DFT results

amorphous HfO2 with 6.7 OH per nm², reaction [C6H6N]* + HfCp(OMe)3 → OMe* + [C6H6N]Hf(C5H5)(OMe)2 (HfCp(OMe)3 = (cyclopentadienyl)trimethoxohafnium) at a full inhibitor layer of aniline (bound by aniline + OH* → C6H6N* + H2O; 4.2 per nm²), less one molecule per cell,, 1.19 nm² cell by rev-vdW-DF2//r²SCAN+rVV10 (remark: not checked against measurements; one patch of a glass that a learned potential made) => reaction energy between isolated reactants and isolated products 0.22 eV
clean (100) surface of TiN, reaction Hf(MeCp)2Me2 → Hf(MeCp)Me2* + MeCp* (Hf(MeCp)2Me2 = dimethylbis(methylcyclopentadienyl)hafnium), 1.78 nm² periodic slab model by r²SCAN+rVV10 (remark: this method missed its lab check on barriers) => surface reaction barrier starting from the adsorbed state 1.42 eV, transition-state energy relative to the separated reactants 0.20 eV